Calculated properties

1. Cs3LaAc2S6 (space group C2/m): r²SCAN+rVV10 C11 73.2 GPa, C12 23.7 GPa, C13 24.6 GPa, C22 73.2 GPa, C23 24.7 GPa, C33 63.4 GPa
2. Sr2ZnSnN (space group P21/m): r²SCAN+rVV10 C11 87.8 GPa, C12 31.8 GPa, C13 28.8 GPa, C22 87.7 GPa, C23 30.9 GPa, C33 75.5 GPa
3. CsCd(SCN)3 (space group P21/c): DFT (r2SCAN) C46 -0.2 GPa
4. PtAuF6 (space group P-1): DFT (r2SCAN) C44 30.3 GPa, C55 12.1 GPa, C66 15.5 GPa, C14 7.8 GPa, C15 4.7 GPa, C16 -2.5 GPa
5. Y4P3 (space group R-3m): r²SCAN+rVV10 C11 137 GPa, C12 44.5 GPa, C13 40.4 GPa, C33 108 GPa, C44 41.7 GPa, C14 -2.6 GPa
6. La3Cu4P4 (space group Immm): DFT (r2SCAN) C11 204 GPa, C12 62.1 GPa, C13 56.1 GPa, C22 159 GPa, C23 87.5 GPa, C33 6.7 GPa
7. Sc4GaPSe2 (space group P2/m): DFT (r2SCAN) C46 19.7 GPa
8. NiGe (space group P6/mmm): DFT (r2SCAN) C11 238 GPa, C12 118 GPa, C13 96.0 GPa, C33 269 GPa, C44 60.0 GPa